| compound | symmetry | system | functional | remark | result |
|---|---|---|---|---|---|
| Sr2CaMgCu4Sb4 | C2/m, no. 12 | +1% equibiaxial strain in (001) | hybrid DFT (HSE06) | - | computed energy gap 0.00 eV |
| H2Mn2O3 | P-3m1 | - | hybrid DFT (HSE06) | not the ground state | computed energy gap 1.94 eV |
| MnFe2PtPd2 | C2/m, no. 12 | same cell size and shape as MnFe2PtNi2 | PBEsol+SOC | - | density of electronic states g(E) within roughly 0.2 eV on either side of the Fermi level 0.967 states/eV per atom; largest atomic spin magnetic moment 3.022 μ_B; largest orbital moment magnitude on any atom 0.057 μ_B |
| LiGaSe2 (LGSe) | Ibam, no. 72 | - | r²SCAN+D3(BJ) | - | hole conductivity effective mass (directional harmonic mean) 0.527 m_0 |
| GaAlSTeSe | P1 | P1 order with 43% unlike pairs | DFT (r2SCAN) | - | E_form -0.76 eV per atom |
| GaBN2 | R3m | - | optB88-vdW | - | bulk modulus 225 GPa |
| InAs7O12 | P1, no. 1 | - | r²SCAN+D3(BJ) | - | E_form -1.28 eV per atom |
| CdSn3O4 | I4mm | at 4 GPa | DFT (LDA) | - | atomic volume 14.9 Å³/atom |
| C2H3P | Cmc2_1, no. 36 | pressure: 3 GPa | r²SCAN+rVV10 | - | atomic volume 10.5 Å³/atom |
| FePt2Pd | Pmmm | - | DFT (r2SCAN) | - | density of electronic states g(E) within roughly 0.2 eV on either side of the Fermi level 0.664 states/eV per atom; Fermi velocity averaged over the Fermi surface 4.625 10⁵ m/s; spin polarization ratio near the Fermi energy -25.64 %; Hill-averaged shear modulus GH 67.75 GPa; VRH Young's modulus 184.5 GPa; largest atomic spin magnetic moment 3.459 μ_B |
| InAlTe2 | R3m, no. 160 | - | PET-OMAD-S (machine-learned potential) | without LO-TO splitting | highest optical phonon frequency at Γ 268 cm^-1 |
| Sr2PdLiAs2 | P-6m2, no. 187 | +1% uniaxial strain parallel to [010] | PET-MAD-S 1.6 (machine-learned potential) | - | atomic volume 23.7 Å³/atom |